{"formula": "the reactant complex of the gas-phase silylation Cu(dmap)2 + SiH2Cl2 → Cu(SiHCl2)(dmap) + Hdmap", "case": "doublet; Hdmap: 1-dimethylamino-2-propanol, dmap: 1-dimethylamino-2-propoxide", "xc": "PBE0-D3(BJ)//ωB97X-D3(BJ)", "remark": "not checked against measurements", "enthalpy change from the free reactants at 298 K [kJ/mol]": -58.1}
{"formula": "amorphous Ga-Zn oxide (Ga:Zn = 1:5)", "case": "Zn atom (bonded to 4 O at 1.90 to 2.07 Å) (the lower in coupling of 2 such), defect-free, quenched sample 3", "xc": "LAK on r2SCAN geometries", "remark": "such values missed their lab check; a learned potential made the glass", "nuclear quadrupole coupling constant C_Q of ⁶⁷Zn [MHz]": 22.3}
{"formula": "amorphous In-Ga-O with In:Ga = 2:1", "case": "O atom (bonded to 3 In and 1 Ga; 2.97 Å from the defect) at interstitial H (charge +1; as a hydroxyl; nearest metals In at 2.5 Å, In at 2.6 Å, In at 2.7 Å, In at 2.7 Å and Ga at 3.2 Å)", "xc": "LAK on r2SCAN geometries", "remark": "such values missed their lab check; a learned potential made the glass", "C_Q (e²qQ/h) of ¹⁷O [MHz]": 2.64}
{"formula": "Si-O bond breaking by HF2⁻(aq) in SiO2 modeled as a SiF3-OSiH3 cluster", "case": "associative pathway, 3 additional explicit waters, etchant concentration 1 mol/L", "xc": "r2SCAN-D4/SMD//B3LYP-D4", "remark": "this method missed its lab check; the change with temperature is unreliable", "log10 of the per-bond transition state theory rate in s⁻¹ at 80 °C in 1 M etchant": 9.0}
{"formula": "Si-N bond breaking by H2O (aqueous, Si3N4 cluster model SiF3-NHSi(OH)3)", "case": "extra explicit H2O: 3, medium: pure water, mechanism: associative", "xc": "LC-ωPBE-D3(BJ)/SMD//B3LYP-D4", "remark": "this method missed its lab check; in ωB97M-V/SMD it lies below a neighboring minimum, so is no barrier from that side", "ΔG‡(TS2, H transfer) measured from the separated reactants at 25 °C [kJ/mol]": -0.5}
{"formula": "gas-phase dissociative ionization e⁻ + Zr(tBu)(OMe)3 → Zr(tBu)(OMe)2⁺ + OCH3 + 2 e⁻", "xc": "B2GP-PLYP-D3(BJ)//ωB97X-D3(BJ)", "remark": "not checked against measurements", "thermochemical threshold E_th(0 K) [eV]": 10.50}
{"formula": "elementary step SiClI* → SiCl* + I* on the Si-terminated (210) surface of HfSi (cell with b < c < a)", "xc": "rev-vdW-DF2", "remark": "not checked against measurements", "energy of reaction with all species adsorbed separately [eV]": -0.13}
{"formula": "vacuum-separated Hf0.5Zr0.5O2 (001) slab containing 6 cation planes and constructed from the tetragonal structure (space group P42/nmc)", "case": "Miller indices referred to a 3.6 × 3.6 × 5.2 Å cell, alternating Hf and Zr planes, 1 O adsorbed as peroxide per 26 Å² cell on each surface", "xc": "one-shot HSE06 on r2SCAN+rVV10 orbitals and geometries", "remark": "not checked against measurements; the bare film is only metastable; it may have no barrier to the lower form; only metastable", "energy change on O2 uptake by the bare film to form peroxide, per oxygen atom added (negative if favored) [eV]": 0.246, "ionisation energy change ΔIE from the bare film (bulk band-edge reference, two-face average) [eV]": -0.01}
{"formula": "P substituted at the Ta position in non-crystalline Ta50N32O18", "case": "mean across local environments, one per site", "xc": "r²SCAN", "remark": "not checked against measurements; a learned potential made the glass", "E_f of the substitutional defect relative to bulk P and bulk Ta [eV]": 1.02}
{"formula": "HfN", "sg": "Fm-3m, No. 225", "case": "vacancy-mediated Rh diffusion, replacing nitrogen, with a nitrogen-site vacancy as its partner", "xc": "r²SCAN", "remark": "not checked against measurements; activation energies built on it missed their lab check", "migration barrier in all three dimensions [eV]": 3.26, "energy of the highest solute–vacancy exchange transition state above the lowest-energy solute–vacancy pair [eV]": 2.48}
{"formula": "H2* → 2 H* on aluminum/iridium-terminated IrAl(110) precovered with 8.8 chlorine atoms per square nanometre", "case": "surface cell area 1.02 nm²", "xc": "harmonic transition-state theory on rev-vdW-DF2", "remark": "this method missed its lab check on clean surfaces' barriers; the barrier may be too low, as DFT didn't follow the whole path", "log10 of the forward rate constant in s⁻¹ at 200 °C": -7.0, "log10 of the forward rate constant in s⁻¹ at 300 °C": -4.2, "log10 of the forward rate constant in s⁻¹ at 400 °C": -2.2, "common logarithm of the reaction probability per surface collision from the gas phase at 300 °C, layer blocking not included": -15.7}
{"formula": "vacancy on the P site near the interface of Al2O3 and In-terminated InP (001)", "case": "8.0 Å into the InP from interface 1, the upper cation-terminated (001) face of InP against Al2O3, at a site bonded to 4 In, Fermi level at the VBM of InP, against black P", "xc": "r²SCAN", "remark": "one site in one model; not checked against measurements", "formation energy of the +1 charge state [eV]": 2.10, "formation energy of the 0 charge state [eV]": 2.94, "formation energy of the -1 charge state [eV]": 3.65}